{"compound": "Ba5P2Br4", "space_group": "C2/m", "method": "r2SCAN", "elastic shear modulus [GPa]": 11, "tensile modulus [GPa]": 27}